First-principles data

* a-GaZnO (Ga:Zn = 1:1), Zn atom (bonded to 5 O at 1.94 to 2.39 Å), defect-free, quenched sample 1: r²SCAN with semicore states (remark: such values missed their lab check; a learned potential made the glass) ⁶⁷Zn quadrupole coupling constant (C_Q) -10.5 MHz
* reaction of NH₂OH, via its O atom, with the SiO₂ cluster model Si(OSiH₃)(OH)₂-OSiH₃ that breaks the Si–O bond in aqueous solution, 3 further explicit waters, etchant at 1 mol/L, associative path: LC-ωPBE-D3(BJ)/SMD//B3LYP-D4 (remark: this method missed its lab check) effective activation Gibbs energy at 25 °C (maximum rise above the lowest preceding minimum, reactants included) 90.4 kJ mol⁻¹, lg(k/s⁻¹) per bond from Eyring theory at 25 °C and c(etchant) = 1 mol/L -3.0
* C substituting for Si at the Σ3 (112)[1-10] symmetric tilt grain boundary in fluorite CoSi2, 0.96 solute atoms per nm²: r²SCAN shortest carbon-cobalt distance 1.88 angstrom, shortest carbon-silicon distance 2.27 angstrom, carbon solute charge by Bader partitioning -0.96 e, change in grain boundary normal expansion with respect to the clean boundary -0.05 angstrom
* reaction Ru(cyclo[CCHCHCHCH])(Cp)* → Ru(Cp)* + cyclo[CCHCHCHCH]* on Ru(10-15): rev-vdW-DF2 stretched Ru-C bond length in the TS geometry (bond breaking) 2.65 angstrom, magnitude of the TS imaginary frequency with the slab atoms held fixed 115 cm^-1, transition-state net Bader charge of the adsorbate -0.28 e, zero-point energy contribution to the forward activation barrier 0.06 eV
* SiH2(NEt2)2 adsorbed on bare cubic TaN(100), distorted, coverage 0.65 per nm², intact: vdW-DF2 (remark: the same calculation in r2SCAN+rVV10 missed its lab check; the clean slab has a lower form in this method; the thin slab distorts; the surface is metastable, as it has a lower form) adsorbate binding energy E_b (more negative = stronger binding) -1.55 eV
* amorphous In-Ga-Zn oxide (In:Ga:Zn = 1:1:4), Zn atom (bonded to 4 O; 3.52 Å from the defect) at an O vacancy holding one H (charge +1; as H on metal; the missing O was bonded to 4 Zn; nearest metals Zn at 2.1 Å, Zn at 2.3 Å, Zn at 2.4 Å, Zn at 2.6 Å and Zn at 3.3 Å): LAK on r²SCAN geometries (remark: such values missed their lab check; a learned potential made the glass; includes a lasting rearrangement of the glass) ⁶⁷Zn quadrupole coupling constant (C_Q) 26.9 MHz
* O vacancy in a-InGaZnO₄ (quench rate 3 K/ps), mean over O sites bonded to 1 In + 2 Ga: r²SCAN (remark: a learned potential made the glass; not checked against measurements) energy referenced to the average over O sites, charge +2 0.12 eV
* amorphous SiO₂ with a surface OH density of 4.1 nm⁻², band of the rock of CH2 bonded to C and Si (the higher in wavenumber of 2 such; one mode per cell) at the reacting site after the step O-H* + Si(nPr)(OMe)3 → O-Si(nPr)(OMe)2* + MeOH, 1.5 nm² cell: GGA-PBEsol (remark: not checked against measurements; one small patch, and a learned potential made the glass; the product may have lower forms) infrared intensity I_⊥ (per cell, field perpendicular to the surface plane) 0.2 km/mol
* CsCl-type LiHg in Pm-3m, r2SCAN structure: HSE06 + Boltzmann transport with a constant mean free path (remark: the same calculation in r2SCAN missed its lab check) 1/(e·abs(mean R_H)) at 295 K 11.0 ×10²² cm⁻³, Hall mobility μ_H at 295 K per nanometer of mean free path 0.623 cm2/V·s
* P21/c ZrO₂ with 12.5% of the cations replaced by Nd, charge-balanced by O vacancies at 3.12% site concentration, stress-free, one quasi-random Zr28Nd4O62 cell: GGA-PBEsol (remark: not checked against measurements) average high-frequency dielectric constant ε_∞ 5.17
* CuAu-type InGaAs₂, indium monovacancy, an ordered alloy, in its lowest form at each charge: DD-r²SCAN (remark: not checked against measurements) relaxation volume in charge state 0 -19.5 Å3, biaxial strain coefficient of the formation energy, (001) plane, tensile strain positive, charge state q = 0 165 meV/%, min ∂E_form/∂ε for uniaxial stress along tetragonal [100], tension positive, minimum taken over orientations, charge state q = 0 78 meV/%, upper limit over orientations of the formation energy vs. tensile strain slope, [100] uniaxial stress in the tetragonal setting, charge 0 83 meV/%
* aqueous [Fe(C3H3NS)(H2O)5]³⁺, octahedral, sextet, ligand bound by 1 ring N; ligand, in any protonation state: thiazole: B3LYP-D4/C-PCM with no outer waters oxygen–hydrogen bond length for the most positive hydrogen 0.974 angstrom, vibrational ZPE 474.5 kJ mol⁻¹, coordination number of Fe 6
* non-crystalline In–Ga–Zn oxide with [In]:[Ga]:[Zn] = 2:1:2, O atom (bonded to 1 In, 1 Ga and 2 Zn at 1.87 to 2.23 Å), defect-free, quenched sample 4: r²SCAN (remark: such values missed their lab check; a learned potential made the glass; the sign means little, as η is near 1) ¹⁷O quadrupole coupling constant (C_Q) -1.43 MHz, electric field gradient asymmetry parameter 0.98
* gaseous SiHFBr, name: bromofluorosilyl radical: CCSD(T)//ωB97X-D3(BJ) (remark: not checked against measurements) IE_v 9.04 eV, electron affinity (vertical) 1.40 eV, adiabatic electron affinity (EA_a) 2.21 eV, anion vertical detachment energy 2.92 eV
* clean (110) surface of NiAl, reaction [C6H6N]* + Hf(NMe2)4 → NMe2* + [C6H6N]Hf(NMe2)3 (Hf(NMe2)4 = tetrakis(dimethylamido)hafnium) at a full inhibitor layer of aniline (bound by aniline → C6H6N* + ½ H2; 4.3 per nm²), less one molecule per cell,, 0.92 nm² cell: r²SCAN+rVV10 (remark: not checked against measurements; from a constrained structure, not a true saddle) transition-state energy referenced to the reactants at infinite separation 1.28 eV
* gas-phase dissociation FeCpEt(CO) → FeCpEt + CO: B2GP-PLYP-D3(BJ)//ωB97X-D3(BJ) (remark: not checked against measurements; a ground state's spin is unsure) bond strength (BDE, 0 K) 1.53 eV
* free-standing HfO₂ slab (parent phase: tetragonal P42/nmc, orientation: (100), cation layers: 8), indexed on a 3.6 × 3.6 × 5.2 Å cell, with 3 × (O added as a peroxide) on each face per 37 Å² cell: one-shot HSE06 on r²SCAN+rVV10 orbitals and geometries (remark: not checked against measurements; it may have no barrier to the lower form; only metastable) E_surf (mean of both faces, relative to the crystal and free O2 at 0 K) 2.33 J m-2, E_form from bulk monoclinic P21/c and free molecular O₂ at 0 K 824.7 meV per cation
* reaction Ni(Me-amd)2(g) + H2(g) → Ni(s) + 2 HMe-amd(g), HMe-amd: N,N'-dimethylacetamidine, Me-amd: N,N'-dimethylacetamidinate: r²SCAN+rVV10//rev-vdW-DF2 (remark: this method missed its lab check, putting depositions too far uphill) E_elec(products) − E_elec(reactants) -1.40 eV, Δ_rG at 200 °C, p_i = 1 bar for every gas -1.32 eV, Δ_rG at 300 °C, p_i = 1 bar for every gas -1.35 eV, Δ_rG at 400 °C, p_i = 1 bar for every gas -1.37 eV
* Nb-doped InGaZnO₄ (R3m, 25% of In sites substituted, 3.1×10²¹ cm⁻³), crystal with Ga and Zn in separate layers, periodic array of neutral dopants, at the undoped r2SCAN lattice, site symmetry 3m, no spin-orbit coupling: r²SCAN (remark: not checked against measurements; another form is close in energy, and other methods may prefer it; dopant states pin the Fermi level, so the carrier count is an estimate) magnetic moment per dopant atom 1.55 μ_B, site-projected magnetic moment of Nb 1.14 μ_B, magnetic moment on the nearest neighbors of Nb -0.02 μ_B
* the hcp Ru(0001) / D019 Al3Y(0001) junction, listed from the bottom up, matched at 16:3 surface cells, strained by up to 0.4%, each crystal's close-packed rows turned from the last one's by 30°: r²SCAN (remark: an idealized interface) Ru–Al₃Y interlayer spacing (Ru bottom, Al₃Y top) 2.22 angstrom, d_min(Ru–Al) across the lower Ru/upper Al₃Y interface 2.43 angstrom, d_min(Ru–Y) across the lower Ru/upper Al₃Y interface 2.70 angstrom
* gaseous InMe(OH2), name: aqua(methyl)indium: binary-encounter-Bethe (BEB) theory on Hartree-Fock orbitals with an ωB97M-V threshold (remark: not checked against measurements) total ionisation cross section σ_ion for 50 eV electrons 9.84 Å², total ionisation cross section σ_ion for 70 eV electrons 10.3 Å², total ionisation cross section σ_ion for 100 eV electrons 9.93 Å², total ionisation cross section σ_ion for 200 eV electrons 8.00 Å², total ionisation cross section σ_ion for 500 eV electrons 4.85 Å², total ionisation cross section σ_ion for 1000 eV electrons 3.00 Å²
* clean W-terminated WC(0001) surface with an adsorbed Co_4 cluster, lowest flat-lying form: r²SCAN+rVV10 r_min(Co-Co) within the cluster 2.50 angstrom, shortest distance to a surface W atom 2.38 angstrom, Σq_Bader over the cluster atoms -0.83 e, net Hirshfeld spin moment of the cluster 7.2 μ_B, adhesion energy relative to the free cluster frozen in its supported geometry (positive = bound) 11.61 eV
* non-crystalline In–Ga–Zn oxide with [In]:[Ga]:[Zn] = 1:1:2, Zn atom (bonded to 4 O; 3.81 Å from the defect) at an O vacancy holding two H (charge +2; as one H on metal and a hydroxyl; the missing O was bonded to 3 In and 1 Zn; nearest metals Zn at 1.9 Å, In at 2.0 Å, In at 2.3 Å, In at 2.9 Å and Zn at 3.7 Å): LAK on r²SCAN geometries (remark: such values missed their lab check; a learned potential made the glass) ⁶⁷Zn quadrupole coupling constant (C_Q) -29.6 MHz
* dissociative electron ionisation of an isolated SnClI₂ molecule giving neutral SnI₂, Cl⁺ and 2 outgoing electrons: PBE0-D3(BJ)//ωB97X-D3(BJ) (remark: not checked against measurements) thermodynamic energy threshold E_thr at 0 K 15.14 eV